Calculated properties

Q: What does HSE06 on r2SCAN+rVV10 geometries give for polar orthorhombic HfO$_{2}$ (space group Pca2₁) ((011) film, equibiaxial strain +1%, lowest known unconstrained path from this search for polarization switching in 32 f.u.) (remark: the saddle is unconfirmed)?
A: The theoretical band gap (at the transition state) is 6.22 eV.

Q: What does HSE06 on r2SCAN+rVV10 geometries give for wurtzite Al0.75Sc0.25N with La on 4.17% of the cation sites (stress-free, one quasi-random Al34Sc12La2N48 cell, uniform polarization reversal through the layered hexagonal structure)?
A: The theoretical band gap (at the transition state) is 2.93 eV.

Q: What does HSE06 on r2SCAN+rVV10 geometries give for the (21-30)-oriented 180° domain wall in MgS with the wurtzite structure (IDB* inversion domain boundary, kinks every 2½ unit cells, wall step by motion of these kinks) (remark: not checked against measurements; small changes of the gap are unreliable)?
A: The theoretical band gap (of a single domain, on the supercell's k-mesh) is 4.52 eV, the theoretical band gap (with the walls, on the supercell's k-mesh) is 4.47 eV, the VBM shift relative to a single domain is 0.07 eV and the E$_{c}$ − E$_{c}$(single domain) is 0.01 eV.

Q: What does HSE06 on r2SCAN+rVV10 geometries give for monoclinic Hf$_{0.5}$Zr$_{0.5}$O$_{2}$, space group P21/c, doped with magnesium (3.12% of cation sites) and containing 1.56% compensating oxygen vacancies (epitaxially strained to the (001) plane of the polar phase at -1% biaxial strain, in its own lowest-energy orientation, single Zr$_{16}$Hf$_{15}$MgO$_{63}$ SQS) (remark: not checked against measurements)?
A: The theoretical band gap (counting any defect levels) is 5.47 eV.

Q: What does optB86b-vdW give for an antiparallel bilayer of MoS2 in AbA CbC stacking (sites labeled bottom to top, uppercase for anions and lowercase for cations) (remark: not checked against measurements)?
A: The theoretical band gap is 1.35 eV.

Q: What does HSE06 on r2SCAN+rVV10 geometries give for Sn:ZrO$_{2}$, monoclinic P21/c, with Sn on 6.25% of cation sites and uncompensated V_O on 1.56% of O sites (zero pressure, one Zr$_{30}$Sn$_{2}$O$_{63}$ SQS) (remark: not checked against measurements)?
A: The theoretical band gap (counting any defect levels) is 3.41 eV.

Task: estimate the HSE06 on r2SCAN+rVV10 geometries result for layered hexagonal (held flat) AlN with Be on 4.17% of the cation sites and O on 4.17% of the anion sites (stress-free, one quasi-random Al46Be2N46O2 cell) (remark: this method missed its lab check).
Answer: theoretical band gap (counting any defect levels) 4.76 eV

Q: What does DD-PBE0 on r2SCAN+rVV10 geometries give for TiO$_{2}$ in the rutile structure with Bi on 1 of the Ti sites and H on 1 of the interstitial sites in 8 formula units (lowest in energy of the arrangements tried, cell shape and volume relaxed, space group P1) (remark: not checked against measurements)?
A: The theoretical band gap is 2.72 eV.

Task: estimate the HSE06 on r2SCAN+rVV10 geometries result for the polar Pca2₁ phase of HfO$_{2}$ with 18.8 cat.% Sb and compensating vacancies on 4.69% of O sites (zero pressure, one Hf$_{26}$Sb$_{6}$O$_{61}$ SQS) (remark: not checked against measurements).
Answer: theoretical band gap (counting any defect levels) 3.49 eV

Q: What does HSE06 on r2SCAN+rVV10 geometries give for perovskite SrTiO$_{3}$ with 1 Sr replaced by Ba in a supercell of 4 formula units (stress-free, space group Pm) (remark: not checked against measurements; a lower form of the perovskite cell exists)?
A: The theoretical band gap is 3.49 eV.

Task: estimate the r2SCAN+rVV10 result for B-doped tetragonal (P42/nmc) HfO$_{2}$ with B on 6.25% of cation sites and compensating vacancies on 1.56% of O sites (zero pressure, one Hf$_{30}$B$_{2}$O$_{63}$ SQS) (remark: not checked against measurements; the tetragonal cell is distorted, and is tetragonal only on average).
Answer: theoretical band gap (counting any defect levels) 4.67 eV

Task: estimate the HSE06 on r2SCAN+rVV10 geometries result for centrosymmetric orthorhombic HfO$_{2}$ (space group Pbcn) with 6.25% of the cations replaced by Sn and 3.12% of the O sites left vacant without charge compensation (zero pressure, one Hf$_{30}$Sn$_{2}$O$_{62}$ SQS) (remark: not checked against measurements).
Answer: theoretical band gap (counting any defect levels) 4.29 eV

Q: What does HSE06 on r2SCAN+rVV10 geometries give for Ca-doped tetragonal (P42/nmc) HfO$_{2}$ with Ca on 3.12% of cation sites and compensating vacancies on 1.56% of O sites (epitaxially strained to the (111) plane of the polar phase at +3% biaxial strain, in its own lowest-energy orientation, single Hf$_{31}$CaO$_{63}$ SQS) (remark: not checked against measurements; the tetragonal cell is distorted, and is tetragonal only on average)?
A: The theoretical band gap (counting any defect levels) is 5.63 eV.

Task: estimate the HSE06 on r2SCAN+rVV10 geometries result for the polar Pca2₁ phase of Hf$_{0.5}$Zr$_{0.5}$O$_{2}$ with 9.38 cat.% Ba and compensating vacancies on 4.69% of O sites (zero pressure, one Zr$_{15}$Hf$_{14}$Ba$_{3}$O$_{61}$ SQS) (remark: not checked against measurements; a more distorted form of the stress-free polar phase is lower).
Answer: theoretical band gap (counting any defect levels) 5.12 eV

Q: What does DD-PBE0 on r2SCAN+rVV10 geometries give for rutile TiO$_{2}$ with 2 Ti replaced by Sc and 1 oxygen vacancy in a supercell of 8 formula units (lowest-energy ordering sampled, (001) thin film, biaxial misfit strain of +2%, Imm2 structure) (remark: not checked against measurements)?
A: The theoretical band gap is 3.90 eV.

Task: estimate the DFT-LDA result for TiO$_{2}$:Ga,Cl (rutile, 1 Ga_Ti + 1 Cl_O in 8 f.u.) (space group Cm, lowest-energy configuration sampled, fully relaxed at zero pressure) (remark: not checked against measurements).
Answer: theoretical band gap 1.99 eV

Q: What does r2SCAN+rVV10 give for 6.25 cat% Y-doped t-HfO$_{2}$ (P42/nmc) with charge-compensating vacancies on 1.56% of the oxygen sites and dopants filling, one after another, neighboring cation layers normal to the polar-phase b axis (Hf$_{30}$Y$_{2}$O$_{63}$ supercell, zero stress) (remark: not checked against measurements; the tetragonal cell is distorted, and is tetragonal only on average)?
A: The theoretical band gap (counting any defect levels) is 4.78 eV.

Q: What does r2SCAN meta-GGA give for wurtzite AlN with Ca on 33.3% of the cation sites and Ta on 16.7% of the cation sites (stress-free, one quasi-random Al24Ca16Ta8N48 cell) (remark: the same calculation in HSE06 missed its lab check)?
A: The theoretical band gap (counting any defect levels) is 1.85 eV.

Q: What does HSE06 on r2SCAN+rVV10 geometries give for wurtzite AlN with Zn on 8.33% of the cation sites and Si on 8.33% of the cation sites (stress-free, one quasi-random Al40Zn4Si4N48 cell) (remark: this method missed its lab check)?
A: The theoretical band gap (counting any defect levels) is 4.69 eV.

Q: What does GGA-PBEsol give for Pr-doped tetragonal (P42/nmc) ZrO$_{2}$ with Pr on 6.25% of cation sites and compensating vacancies on 1.56% of O sites (zero pressure, one Zr$_{30}$Pr$_{2}$O$_{63}$ SQS) (remark: not checked against measurements; 4f levels left out)?
A: The theoretical band gap (counting any defect levels) is 3.91 eV.

Q: What does DFT-LDA give for Gd-doped antipolar orthorhombic Pbca Hf$_{0.5}$Zr$_{0.5}$O$_{2}$ with 6.25% Gd on the cation sites and 1.56% charge-compensating O vacancies on the O sites (zero pressure, one Hf$_{15}$Zr$_{15}$Gd$_{2}$O$_{63}$ SQS) (remark: not checked against measurements; 4f levels left out)?
A: The theoretical band gap (counting any defect levels) is 3.47 eV.

Q: What does HSE06 on r2SCAN+rVV10 geometries give for samarium monoaluminate perovskite (remark: 4f levels left out)?
A: The theoretical band gap is 5.98 eV.

Q: What does DD-PBE0 on r2SCAN+rVV10 geometries give for perovskite LaLuO3 ((001) film at +3% biaxial strain, space group P21/m) (remark: not checked against measurements; 4f levels left out)?
A: The theoretical band gap is 6.81 eV.

Task: estimate the HSE06 hybrid DFT result for La,Gd-codoped polar orthorhombic (Pca2_1) HfO$_{2}$ with La on 6.25% and Gd on 6.25% of the cation sites and compensating vacancies on 3.12% of the O sites (zero pressure, one Hf$_{28}$La$_{2}$Gd$_{2}$O$_{62}$ SQS) (remark: not checked against measurements; the polar phase is strongly distorted; 4f levels left out).
Answer: theoretical band gap (counting any defect levels) 5.43 eV